Computed values

| Crystal | System | Functional | Remark | Result |
|---|---|---|---|---|
| a-InGaZnO4 (low density, 5.53 g/cc) | O atom (neighbours Ga at 2.00 Å (which has 5 O), In at 2.11 Å (4 O), Zn at 2.14 Å (4 O), In at 2.26 Å (5 O); 2.76 Å from the defect) at an O vacancy (charge +2; the missing O was bonded to 2 In, 1 Ga and 1 Zn; nearest metals Ga at 2.0 Å, Zn at 2.0 Å, In at 2.2 Å, In at 2.7 Å and In at 2.8 Å) | DFT-r2SCAN | such values missed their lab check; a learned potential made the glass | quadrupole coupling C_Q of ¹⁷O 2.60 MHz; field-gradient asymmetry η 0.29 |
| HNMe2 adsorbed on amorphous SiO2 with 4.1 OH per nm² | coverage 0.69 per nm², reacted: C2H8N (with H from the surface, unbound) | HSE06-D3//r²SCAN+rVV10 | the same calculation in r2SCAN+rVV10 missed its lab check; one small patch, and a learned potential made the glass; the surface is metastable, as it has a lower form; other products may be lower | reactive adsorption energy from the gas (negative if exothermic) -1.07 eV |